## orthorhombic As2GaIn2P in Imm2, (100) slab, 4.2 Å film
PW91 results
electron affinity χ: 3.7 eV

## rhombohedral ordered In0.8Al0.2As0.4Sb0.6 in R3m, (11-20) slab, 6.8 Å film
DFT-PBE results
surface energy per unit area: 0.4 J m-2

## rhombohedral ordered Ba0.5Sr0.5TiO3 in R3m, As at the O position (6-fold site), 1 in 18
DFT-PBEsol results
unit-cell edge length a: 5.641 Å
lattice constant c: 14.11 Å
⟨d⟩ from the doped site to its 2 NNs: 2.433 Å
atomic volume change ΔΩ/Ω0: 6.080 %

## Cd3Hg2Zn2Te7 in R3m, Sb substituting for Te (site 3 of 7), 14.3% Sb
DFT-PBE results
remark: doubtful
total magnetic moment per cell: 0.092 μ_B
highest spin magnetic moment among all atomic sites: 0.029 μ_B

## orthorhombic MgTe3Zn2 in Imm2, neutral Mg vacancy, 30-atom cell, from the pure elements
r2SCAN+rVV10 results
remark: doubtful
formation energy E_f: 3.7 eV

## PdCdO3 in Cc, (010) surface, 21.3 Å film
DFT-HSE06 results
calculated minimum direct band gap: 0.284 eV

## tetragonal cadmium diphosphide (CdP2) in I4_122
HSE03 results
calculated band gap: 1.3 eV
measured: CdP2 (phase not stated): band gap 1.93 eV (approximate)

## trigonal Al2NP in P3m1, (11-20) slab, 6.9 Å film
DFT-HSE06 results
calculated band gap: 2.5 eV

## monoclinic gallium(III) oxide, (100) slab, 17.9 Å film
DFT-PBE results
ionization potential (IP): 7.2 eV

## Mg2Ag3In3 in P-6m2, neutral Ag interstitial, 24-atom cell, from the pure elements
DFT-PBEsol results
remark: doubtful: it includes the strain energy of another functional's geometry
formation energy E_f: 0.6 eV

## tetragonal InS4Tl3 in I422
DFT-r2SCAN results
formation energy: -0.3 eV atom⁻¹

## Pt2SSe4TeTi, nanosheet
DFT-r2SCAN results
ionization potential (IP): 5.0 eV

## rhombohedral Co6PdPtSi8 in R3
MACE-MPA-0 (machine-learned potential) results
formation energy: -0.5 eV atom⁻¹

## 2H beta-gallium selenide, nanosheet, 2 layers
r2SCAN+D3(BJ) results
energy of cleavage: 0.3 J m-2

## CdAl2, (100) film, about 7 Å thick ({110} on the underlying cubic axes), with Mg for the outermost Cd
DFT-PBE results
workfunction: 3.6 eV

## rhombohedral ordered HgSe0.5Te0.5 in R3m
DFT-PBEsol results
calculated E_gap (HOMO-LUMO): 0.000 eV
calculated maximum gap around the Fermi energy: 0.212 eV